DFT results

[transition-state theory on r2SCAN+rVV10] methyl-terminated amorphous SiO2 with residual OH (2.8 Si-CH3 and 1.4 OH per nm²), a model of SiOCH, reaction C-H* + RuO4 → C-(RuO4·H)* at a full inhibitor layer of butylphosphonic acid (bound by BuPO3H2 + OH* → PC4H10O3* + H2O; 0.7 per nm²), cell footprint 1.45 nm², gas pressure set to 10 Pa (remark: not checked against measurements; one patch of a glass that a learned potential made; the slab may have a lower form; with estimated vibrations): log10 of the net rate per site in s⁻¹ at 150 °C, ignoring competing reactions = -9.6, log10 of the net rate per site in s⁻¹ at 250 °C, ignoring competing reactions = -7.7, log10 of the net rate per site in s⁻¹ at 350 °C, ignoring competing reactions = -6.7
[rev-vdW-DF2//r2SCAN+rVV10] Cl-covered Si(001)-2×1, strained by +1.5% in its plane, reaction Ge (second layer) + Si (top layer) → Ge (top layer) + Si (second layer) (direct exchange between the top two layers; the two bonded atoms swap places directly, with no adatom or vacancy to help), 2.44 nm² cell (remark: not checked against measurements): ΔE‡ = 2.99 eV, reverse activation energy = 2.67 eV
[r2SCAN+rVV10] amorphous HfO2 surface with a starting OH density of 6.7 nm⁻², of which 6.7 nm⁻² has been replaced by chlorine, removal of one surface atom as HfCl4(g), surface area of 1.20 nm² per cell (remark: not checked against measurements; a rebuilt layer, which a real surface needn't reach; an upper bound; one patch of a glass that a learned potential made): energy of removal at the most favourable site found, using surface ligands where any are needed = 4.69 eV
[r2SCAN-D4//ωB97X-D3(BJ)] gas-phase ion-pair formation e⁻ + MoCl4(NCMe)2 → MoCl4(NCMe)⁻ + MeCN⁺ + e⁻, NCMe: acetonitrile (remark: not checked against measurements): minimum energy thermochemically required for the reaction at 0 K = 10.00 eV
[harmonic transition-state theory on rev-vdW-DF2] CH3N(CH3)CH2CHN(CH3)CH3* dissociation to CH3N(CH3)CHCHN(CH3)CH3* + H* on Ni-terminated δ-Ni2Si(100) (cell axes ordered b < a < c) (remark: this method missed its lab check on barriers): log10 of the rate constant of the forward reaction in s⁻¹ at 200 °C = 5.5, log10 of the rate constant of the forward reaction in s⁻¹ at 300 °C = 7.0, log10 of the rate constant of the forward reaction in s⁻¹ at 400 °C = 8.0, common logarithm of the rate constant of the back reaction in s⁻¹ per site, at 300 °C and unit coverages = 6.4
[HSE06 on r2SCAN+rVV10 geometries] anatase TiO2 with 3 Ga for Ti and 1 interstitial Ga in 16 formula units, lowest arrangement found, stress-free, space group P1 (remark: not checked against measurements): calculated band gap E_g = 3.49 eV
[HSE06 ΔSCF on r2SCAN geometries] β-silicon nitride, hydrogen in an interstitial position complexed with a titanium-on-silicon substitution, charge +1, atom: N with 1 H at 1.07 Å, 2 Si at 1.78 to 1.79 Å and 1 Ti at 2.00 Å, 1.1 Å from the defect (remark: such values missed their lab check): N 1s core-level shift relative to the same site in the perfect crystal = 1.66 eV, ΔE_B(N 1s) relative to the perfect-crystal N site average = 1.36 eV
[r2SCAN+rVV10] noncentrosymmetric orthorhombic Pca2₁ polymorph of Hf0.5Zr0.5O2, (101) film, in-plane biaxial strain -1%, a single quasi-random Hf16Zr16O64 configuration: density ρ = 8.368 g/cm^3, effective frequency of the polar lattice vibrations = 318 1/cm
[rev-vdW-DF2//r2SCAN+rVV10] initially unpassivated ruthenium (10-10) surface with oxygen adsorbed to an areal density of 6.5 atoms/nm², reaction H2O(g) → O(surface) + H2(g), surface area of 0.92 nm² per cell (remark: r2SCAN+rVV10 missed its lab check; r2SCAN+rVV10's magnetism here may be an artefact): average reaction energy from zero to this coverage = -0.38 eV
[DFT-r2SCAN] In-Ga-Zn oxide (amorphous, 2:1:2 metal atomic ratio), O atom (bonded to 1 In, 1 Ga and 2 Zn; 3.99 Å from the defect) at interstitial H (charge -1; as H on metal; nearest metals Ga at 1.6 Å, Ga at 2.1 Å, Zn at 2.9 Å, Ga at 3.2 Å and Ga at 3.2 Å) (remark: not checked against measurements; a learned potential made the glass; usually not the lowest form at this charge; without the cell's charged background, about 0.2 eV higher per unit of positive charge; with the core hole its sign may differ): O 1s BE shift (initial state only) vs. mean O BE of the defect-free film = 0.02 eV, initial-state ΔBE(O 1s) vs. the same atom without the defect = -0.21 eV
[r2SCAN on PBEsol geometries] RhAl (space group Pm-3m), randomly placed Rh atoms on Al sites, 2.8 per 100 lattice sites, or 6% of the Al sites: N(E_F) = 0.29 states/(eV atom)
[PBE0-D3(BJ)//ωB97X-D3(BJ)] gaseous Mo(CO)2(NH3)⁺, quartet, cation of: amminedicarbonylmolybdenum (remark: a ground state's spin is unsure): E_el(doublet) − E_el(quartet) = 0.08 eV